{"formula": "MoBaO4(001) surface", "sg": "P21/m, monoclinic", "case": "14.9 Å thick film", "xc": "HISS+SOC", "calculated bandgap energy [eV]": 6.42, "measured": "bulk MoBaO4 (scheelite, I41/a): optical gap 4.5 eV (powder, ball-milled 5 h at 500 rpm, crystallite size 24 nm, UV-Vis absorption)"}